{"compound": "WVGeSi3", "space_group": "P4mm", "method": "PET-OMat-S (machine-learned potential)", "remark": "without LO-TO splitting", "highest zone-center phonon [cm-1]": 382}
{"compound": "antifluorite rubidium sulfide", "space_group": "Fm-3m", "system": "at a pressure of 2 GPa", "method": "PBEsol", "remark": "without LO-TO splitting", "highest zone-center phonon [cm-1]": 176}
{"compound": "barium hydride iodide", "space_group": "P4/nmm", "method": "PET-OMAD-S (machine-learned potential)", "remark": "without LO-TO splitting", "highest zone-center phonon [cm-1]": 785}
{"compound": "SrPd2P2", "space_group": "I4/mmm", "method": "PBEsol", "remark": "without LO-TO splitting", "highest zone-center phonon [cm-1]": 371}